{"formula": "amorphous In-Ga oxide (In:Ga = 1:2)", "case": "O atom (bonded to 1 In and 2 Ga; to 1 In and 3 Ga without the defect; 3.16 Å from the defect) at an O vacancy holding two H (charge +2; as one H on metal and a hydroxyl; the missing O was bonded to 2 Ga; nearest metals Ga at 1.8 Å, Ga at 2.0 Å, Ga at 2.7 Å, In at 3.3 Å and In at 3.5 Å)", "xc": "HSE06 on r2SCAN geometries", "remark": "such values missed their lab check; a learned potential made the glass", "quadrupole coupling C_Q of ¹⁷O [MHz]": 3.76}
{"formula": "non-crystalline Ga-Zn oxide of metal composition Ga:Zn = 2:1", "case": "O atom (bonded to 2 Ga and 2 Zn; 3.11 Å from the defect) at interstitial H (charge +1; as a hydroxyl; nearest metals Ga at 2.3 Å, Zn at 2.4 Å, Ga at 2.5 Å, Ga at 2.5 Å and Zn at 2.6 Å)", "xc": "HSE06 on r2SCAN geometries", "remark": "such values missed their lab check; a learned potential made the glass", "quadrupole coupling C_Q of ¹⁷O [MHz]": 2.15}
{"formula": "non-crystalline Ga-Zn oxide of metal composition Ga:Zn = 1:5", "case": "O atom (bonded to 5 Zn at 1.94 to 2.26 Å), defect-free, quenched sample 7", "xc": "r2SCAN with semicore states", "remark": "such values missed their lab check; a learned potential made the glass", "quadrupole coupling C_Q of ¹⁷O [MHz]": 2.42}
{"formula": "non-crystalline In-Zn oxide of metal composition In:Zn = 5:1", "case": "O atom (bonded to 4 In; 3.31 Å from the defect) at an O vacancy holding two H (charge +2; as one H on metal and a hydroxyl; the missing O was bonded to 3 In; nearest metals In at 2.0 Å, In at 2.1 Å, In at 2.3 Å, Zn at 3.4 Å and In at 3.6 Å)", "xc": "DFT-r2SCAN", "remark": "such values missed their lab check; a learned potential made the glass", "quadrupole coupling C_Q of ¹⁷O [MHz]": 3.00, "field-gradient asymmetry η": 0.67}
{"formula": "non-crystalline In-Ga oxide of metal composition In:Ga = 2:1", "case": "O atom (bonded to 3 In and 1 Ga at 2.01 to 2.24 Å), defect-free, quenched sample 4", "xc": "r2SCAN with semicore states", "remark": "such values missed their lab check; a learned potential made the glass", "quadrupole coupling C_Q of ¹⁷O [MHz]": -2.32}
{"formula": "non-crystalline In-Ga oxide of metal composition In:Ga = 1:5", "case": "O atom (bonded to 1 In and 2 Ga; 2.80 Å from the defect) at interstitial H (charge -1; as H on metal; nearest metals Ga at 1.6 Å, Ga at 2.9 Å, In at 3.4 Å, In at 3.4 Å and Ga at 3.5 Å)", "xc": "LAK on r2SCAN geometries", "remark": "such values missed their lab check; a learned potential made the glass; usually not the lowest form at this charge", "quadrupole coupling C_Q of ¹⁷O [MHz]": 5.09}
{"formula": "non-crystalline In–Ga–Zn oxide with [In]:[Ga]:[Zn] = 1:1:2", "case": "O atom (bonded to 1 In and 2 Zn at 1.89 to 2.13 Å), defect-free, quenched sample 8", "xc": "LAK on r2SCAN geometries", "remark": "such values missed their lab check; a learned potential made the glass", "quadrupole coupling C_Q of ¹⁷O [MHz]": -2.61}
{"formula": "amorphous In-Zn oxide (In:Zn = 1:3)", "case": "O atom (bonded to 1 In and 3 Zn at 1.95 to 2.13 Å), defect-free, quenched sample 6", "xc": "r2SCAN with semicore states", "remark": "such values missed their lab check; a learned potential made the glass", "quadrupole coupling C_Q of ¹⁷O [MHz]": -1.81}
{"formula": "non-crystalline Ga-Zn oxide of metal composition Ga:Zn = 1:1", "case": "O atom (bonded to 2 Ga and 2 Zn; 2.66 Å from the defect) at an O vacancy with one H 4.0 Å away (charge -1; as H on metal; the missing O was bonded to 2 Ga and 2 Zn; the metals nearest to the vacant site are Ga at 1.3 Å, Zn at 1.8 Å, Zn at 2.1 Å, Zn at 3.2 Å and Zn at 3.4 Å)", "xc": "DFT-r2SCAN", "remark": "such values missed their lab check; a learned potential made the glass; metals trap two of the electrons", "quadrupole coupling C_Q of ¹⁷O [MHz]": 2.74, "field-gradient asymmetry η": 0.68}
{"formula": "non-crystalline In–Ga–Zn oxide with [In]:[Ga]:[Zn] = 2:1:3", "case": "O atom (neighbours In at 2.16 Å (which has 6 O), In at 2.17 Å (6 O), In at 2.19 Å (5 O), In at 2.20 Å (5 O); 2.98 Å from the defect) at an O vacancy (charge +2; the missing O was bonded to 2 In and 2 Zn; nearest metals In at 2.3 Å, In at 2.6 Å, Zn at 2.7 Å, Zn at 3.0 Å and Zn at 3.1 Å)", "xc": "LAK on r2SCAN geometries", "remark": "such values missed their lab check; a learned potential made the glass; the sign means little, as η is near 1", "quadrupole coupling C_Q of ¹⁷O [MHz]": -1.75, "field-gradient asymmetry η": 0.92}
{"formula": "amorphous Ga2O3", "case": "O atom (bonded to 3 Ga at 1.83 to 2.01 Å) (the 4th highest in coupling of 5 such), defect-free, quenched sample 6", "xc": "LAK on r2SCAN geometries", "remark": "such values missed their lab check; a learned potential made the glass", "quadrupole coupling C_Q of ¹⁷O [MHz]": 4.65}
{"formula": "non-crystalline In–Ga–Zn oxide with [In]:[Ga]:[Zn] = 5:1:6", "case": "O atom (bonded to 2 In and 2 Zn; 3.45 Å from the defect) at interstitial H (charge +1; as a hydroxyl; nearest metals Zn at 2.4 Å, Zn at 2.4 Å, In at 2.6 Å, Ga at 2.7 Å and In at 2.9 Å)", "xc": "DFT-r2SCAN", "remark": "such values missed their lab check; a learned potential made the glass", "quadrupole coupling C_Q of ¹⁷O [MHz]": 2.90, "field-gradient asymmetry η": 0.49}
{"formula": "amorphous In-Ga-Zn oxide (In:Ga:Zn = 3:1:1)", "case": "O atom (bonded to 3 In and 1 Zn; 2.70 Å from the defect) at an O vacancy holding one H (charge -1; as H on metal; the missing O was bonded to 2 In, 1 Ga and 1 Zn; nearest metals Zn at 2.0 Å, Ga at 2.1 Å, In at 2.3 Å, In at 2.5 Å and In at 3.2 Å)", "xc": "LAK on r2SCAN geometries", "remark": "such values missed their lab check; a learned potential made the glass; it may ionize in a larger cell; metals trap two of the electrons, and in HSE06 such forms are almost never as stable as charge +1", "quadrupole coupling C_Q of ¹⁷O [MHz]": -2.43}
{"formula": "amorphous In-Ga-Zn oxide (In:Ga:Zn = 10:1:1)", "case": "O atom (bonded to 2 In and 1 Zn; 2.63 Å from the defect) at interstitial H (charge +1; as a hydroxyl; nearest metals In at 2.7 Å, In at 2.7 Å, In at 2.9 Å, Zn at 3.1 Å and In at 3.1 Å)", "xc": "HSE06 on r2SCAN geometries", "remark": "such values missed their lab check; a learned potential made the glass", "quadrupole coupling C_Q of ¹⁷O [MHz]": 4.09}
{"formula": "non-crystalline In–Ga–Zn oxide with [In]:[Ga]:[Zn] = 1:2:1", "case": "O atom (bonded to 2 Ga; 3.51 Å from the defect) at an O vacancy holding two H (charge 0; as two H on metals; the missing O was bonded to 2 In, 1 Ga and 1 Zn; nearest metals Zn at 2.1 Å, In at 2.2 Å, Ga at 2.3 Å, In at 2.4 Å and In at 3.3 Å)", "xc": "LAK on r2SCAN geometries", "remark": "such values missed their lab check; a learned potential made the glass", "quadrupole coupling C_Q of ¹⁷O [MHz]": -4.44}
{"formula": "non-crystalline In–Ga–Zn oxide with [In]:[Ga]:[Zn] = 4:1:1", "case": "O atom (bonded to 1 In, 1 Ga and 1 Zn; 3.41 Å from the defect) at an O vacancy (charge 0; the missing O was bonded to 2 In and 1 Ga; nearest metals Ga at 1.6 Å, In at 1.8 Å, In at 2.5 Å, In at 3.3 Å and In at 3.5 Å)", "xc": "DFT-r2SCAN", "remark": "such values missed their lab check; a learned potential made the glass", "quadrupole coupling C_Q of ¹⁷O [MHz]": 4.92, "field-gradient asymmetry η": 0.37}
{"formula": "non-crystalline In-Ga oxide of metal composition In:Ga = 3:1", "case": "O atom (neighbours Ga at 1.87 Å (which has 4 O), Ga at 1.92 Å (4 O), In at 2.33 Å (6 O), In at 2.34 Å (5 O); 2.58 Å from the defect) at an O vacancy (charge +2; the missing O was bonded to 2 In and 2 Ga; nearest metals Ga at 2.2 Å, Ga at 2.3 Å, In at 2.3 Å, In at 2.4 Å and Ga at 3.6 Å)", "xc": "HSE06 on r2SCAN geometries", "remark": "such values missed their lab check; a learned potential made the glass", "quadrupole coupling C_Q of ¹⁷O [MHz]": 3.52, "field-gradient asymmetry η": 0.10}
{"formula": "non-crystalline In–Ga–Zn oxide with [In]:[Ga]:[Zn] = 1:3:6", "case": "O atom (bonded to 1 Ga and 2 Zn; to 1 Ga and 3 Zn without the defect; 2.10 Å from the defect) at an O vacancy (charge +2; the missing O was bonded to 1 Ga and 2 Zn; nearest metals Zn at 2.3 Å, Zn at 2.4 Å, Zn at 2.9 Å, Ga at 3.0 Å and Ga at 3.1 Å)", "xc": "LAK on r2SCAN geometries", "remark": "such values missed their lab check; a learned potential made the glass; includes a lasting rearrangement of the glass", "quadrupole coupling C_Q of ¹⁷O [MHz]": -4.62}
{"formula": "amorphous Ga-Zn oxide (Ga:Zn = 5:1)", "case": "O atom (bonded to 3 Ga at 1.84 to 1.93 Å) (the higher in coupling of 2 such), defect-free, quenched sample 3", "xc": "r2SCAN with semicore states", "remark": "such values missed their lab check; a learned potential made the glass", "quadrupole coupling C_Q of ¹⁷O [MHz]": 6.02}
{"formula": "non-crystalline In–Ga–Zn oxide with [In]:[Ga]:[Zn] = 1:4:1", "case": "O atom (bonded to 1 In, 2 Ga and 1 Zn; 3.58 Å from the defect) at an O vacancy (charge +2; the missing O was bonded to 2 In and 1 Ga; nearest metals In at 2.3 Å, Ga at 2.7 Å, In at 2.8 Å, Ga at 3.1 Å and Ga at 3.3 Å)", "xc": "DFT-r2SCAN", "remark": "such values missed their lab check; a learned potential made the glass", "quadrupole coupling C_Q of ¹⁷O [MHz]": -4.44, "field-gradient asymmetry η": 0.15}
{"formula": "amorphous In-Zn oxide (In:Zn = 2:1)", "case": "O atom (bonded to 4 In; 2.75 Å from the defect) at an O vacancy holding one H (charge +1; as H on metal; the missing O was bonded to 4 In; nearest metals In at 1.9 Å, In at 2.1 Å, In at 2.4 Å, In at 2.6 Å and In at 3.3 Å)", "xc": "DFT-r2SCAN", "remark": "such values missed their lab check; a learned potential made the glass", "quadrupole coupling C_Q of ¹⁷O [MHz]": -2.22, "field-gradient asymmetry η": 0.76}
{"formula": "amorphous In2O3", "case": "O atom (bonded to 4 In at 2.07 to 2.30 Å) (the lower in coupling of 2 such), defect-free, quenched sample 5", "xc": "LAK on r2SCAN geometries", "remark": "such values missed their lab check; a learned potential made the glass", "quadrupole coupling C_Q of ¹⁷O [MHz]": -2.90}
{"formula": "non-crystalline Ga-Zn oxide of metal composition Ga:Zn = 1:2", "case": "O atom (bonded to 2 Ga and 1 Zn; to 2 Ga and 2 Zn without the defect; 2.55 Å from the defect) at interstitial H (charge +1; as a hydroxyl; nearest metals Ga at 2.5 Å, Zn at 2.6 Å, Zn at 2.7 Å, Ga at 2.8 Å and Zn at 3.0 Å)", "xc": "DFT-r2SCAN", "remark": "such values missed their lab check; a learned potential made the glass; includes a lasting rearrangement of the glass", "quadrupole coupling C_Q of ¹⁷O [MHz]": 3.54, "field-gradient asymmetry η": 0.36}
{"formula": "amorphous In-Ga-Zn oxide (In:Ga:Zn = 3:2:1)", "case": "O atom (bonded to 3 Ga and 1 Zn; 2.68 Å from the defect) at interstitial H (charge -1; as H on metal; nearest metals In at 1.8 Å, Ga at 2.0 Å, Zn at 2.0 Å, Ga at 2.8 Å and Ga at 3.1 Å)", "xc": "LAK on r2SCAN geometries", "remark": "such values missed their lab check; a learned potential made the glass; usually not the lowest form at this charge", "quadrupole coupling C_Q of ¹⁷O [MHz]": -1.82}
{"formula": "non-crystalline In–Ga–Zn oxide with [In]:[Ga]:[Zn] = 4:2:3", "case": "O atom (bonded to 2 In and 2 Zn; 3.92 Å from the defect) at interstitial H (charge -1; as H on metal; nearest metals Zn at 1.6 Å, In at 2.0 Å, Zn at 2.7 Å, Zn at 2.8 Å and Zn at 3.1 Å)", "xc": "HSE06 on r2SCAN geometries", "remark": "such values missed their lab check; a learned potential made the glass; usually not the lowest form at this charge; includes a lasting rearrangement of the glass", "quadrupole coupling C_Q of ¹⁷O [MHz]": -2.51}
{"formula": "amorphous InGaZnO4", "case": "O atom (bonded to 3 In and 1 Zn; 2.67 Å from the defect) at an O vacancy with one H 2.4 Å away (charge -1; as H on metal; the missing O was bonded to 3 In and 1 Ga; the metals nearest to the vacant site are Ga at 1.4 Å, In at 1.9 Å, In at 2.1 Å, In at 2.5 Å and Ga at 3.4 Å)", "xc": "DFT-r2SCAN", "remark": "such values missed their lab check; a learned potential made the glass; it may ionize in a larger cell; metals trap two of the electrons, and in HSE06 such forms are almost never as stable as charge +1", "quadrupole coupling C_Q of ¹⁷O [MHz]": 1.60, "field-gradient asymmetry η": 0.63}
{"formula": "non-crystalline In-Zn oxide of metal composition In:Zn = 1:5", "case": "O atom (bonded to 1 In and 3 Zn; 2.57 Å from the defect) at an O vacancy (charge +2; the missing O was bonded to 4 Zn; nearest metals Zn at 1.7 Å, Zn at 2.4 Å, Zn at 2.7 Å, Zn at 2.9 Å and In at 3.1 Å)", "xc": "DFT-r2SCAN", "remark": "such values missed their lab check; a learned potential made the glass; includes a lasting rearrangement of the glass; the sign means little, as η is near 1", "quadrupole coupling C_Q of ¹⁷O [MHz]": -2.03, "field-gradient asymmetry η": 0.96}